Calculated properties

Ga3Pr4Ge (space group Pmm2) / r2SCAN meta-GGA / formation energy per atom: -0.8 eV per atom
CuGdO2 (space group R-3m) / r2SCAN meta-GGA / formation energy per atom: -2.5 eV per atom
CoTc3 (space group P6_3/mmc) / r2SCAN meta-GGA / formation energy per atom: 0.0 eV per atom
Zn2BaF6 (space group P-31m) / r2SCAN meta-GGA / formation energy per atom: -3.1 eV per atom
Rh4Y3Ge13 (space group Pm-3n) / r2SCAN meta-GGA / formation energy per atom: -0.5 eV per atom
K4P2O6·4H2O (space group P21/c) / r²SCAN+rVV10 / formation energy per atom: -1.7 eV per atom
As2O3 (space group P2_1) / r²SCAN+rVV10 / formation energy per atom: -1.3 eV per atom; vs experiment: As2O3 (phase not stated): formation enthalpy -657 kJ/mol (298 K)
NdTe2 (space group P4/nmm) / r²SCAN+rVV10 / formation energy per atom: -1.5 eV per atom
Zn9Ni2Y3 (space group Immm) / r2SCAN meta-GGA / formation energy per atom: -0.4 eV per atom
U2N2S (space group P-3m1) / r2SCAN meta-GGA / formation energy per atom: -1.9 eV per atom
AlPSe2S2 (space group P222) / HSE06 hybrid DFT / formation energy per atom: -0.6 eV per atom
Sb3Te (space group Cmcm) / r²SCAN+rVV10 / formation energy per atom: 0.0 eV per atom
TiCr3Cu2S8 (space group R-3m) / r2SCAN meta-GGA / formation energy per atom: -1.0 eV per atom
SnHgK2S4 (space group I-42m) / r2SCAN meta-GGA / formation energy per atom: -0.9 eV per atom
SnHfO4 (space group Cmmm) / r2SCAN meta-GGA / formation energy per atom: -2.8 eV per atom
IrNi3Te8 (space group C2/m) / r²SCAN+rVV10 / formation energy per atom: -0.3 eV per atom
ZnMg2P2 (space group P3m1) / LAK / formation energy per atom: -0.6 eV per atom
GaNiTa4 (space group P4/mcc) / r2SCAN meta-GGA / formation energy per atom: -0.3 eV per atom
Sn3Ni2La3 (space group Cmcm) / r2SCAN meta-GGA / formation energy per atom: -0.7 eV per atom
Bi2Ag3Na3 (space group R-3m) / r²SCAN+rVV10 / formation energy per atom: -0.2 eV per atom
Ag3Tm2KSe5 (space group Cmcm) / r²SCAN+rVV10 / formation energy per atom: -1.3 eV per atom
Pr4CuS3 (space group I4/mmm) / r2SCAN meta-GGA / formation energy per atom: -1.8 eV per atom
Ni9Mg2Ca (space group R-3m) / r2SCAN meta-GGA / formation energy per atom: -0.1 eV per atom
FeNb4P (space group P4/nbm) / r2SCAN meta-GGA / formation energy per atom: -0.5 eV per atom